CuMg3O4 (I4/mcm) was studied in r2SCAN, where its crystal density equals 4.46 g/cc, its energy relative to the most stable decomposition products equals 21 meV/atom and its cohesive energy per atom equals 4.95 eV per atom.

CaAuP (P63/mmc) was studied in r2SCAN, where its crystal density equals 7.13 g/cc, its cohesive energy per atom equals 3.98 eV per atom and its D(EF) equals 0.05 per eV per atom.

Within r2SCAN, AuCu3-type LaPb3 is found to have a crystal density of 10.43 g/cc, an energy relative to the most stable decomposition products of -18 meV/atom, a cohesive energy per atom of 3.65 eV per atom and a D(EF) of 0.74 per eV per atom.

Hg2AuSe2F (C2/m) was studied in r2SCAN+D4, where its crystal density equals 8.58 g/cc and its energy relative to the most stable decomposition products equals 58 meV/atom.

hafnium oxysulfide (R3m) was studied in PBE, where its crystal density equals 5.88 g/cc and its cohesive energy per atom equals 6.55 eV per atom.

Within r2SCAN+U, vanadyl difluoride (P4/nmm) is found to have a crystal density of 3.15 g/cc. Experimentally, VOF2 (phase not stated) has a density of 3.396 g/cm³ (293 K, pycnometry).

Within r2SCAN+rVV10, NbSiCl8 (C2/m) is found to have a crystal density of 2.58 g/cc, an energy relative to the most stable decomposition products of 11 meV/atom and a cohesive energy per atom of 3.76 eV per atom.

Within r2SCAN, LaMn2PdO6 (Immm) is found to have a crystal density of 6.87 g/cc, an energy relative to the most stable decomposition products of 67 meV/atom, a cohesive energy per atom of 5.35 eV per atom and a D(EF) of 0.11 per eV per atom.